Computed values

We ran DFT (r2SCAN) on CoSi4 in No. 139 and found that its N(EF) is 0.22 per eV per atom. When Al2HgLi8 in No. 166 is calculated with DFT (r2SCAN), the imaginary dielectric function ε2 (interband only) at 0.5 eV is 75, the imaginary dielectric function ε2 (interband only) at 0.75 eV is 41, the imaginary dielectric function ε2 (interband only) at 1 eV is 22, the imaginary dielectric function ε2 (interband only) at 1.25 eV is 16, the imaginary dielectric function ε2 (interband only) at 1.5 eV is 8.0 and the imaginary dielectric function ε2 (interband only) at 2 eV is 3.0. We ran hybrid DFT (HSE06) on Tl2MoI2Cl4 in C2/m and found that its maximum absolute site-projected moment within Mo spheres is 1.37 μ_B. We ran DFT (r2SCAN) on ScTi2ZnN in P4/mmm and found that its calculated electronic band gap is 0.00 eV.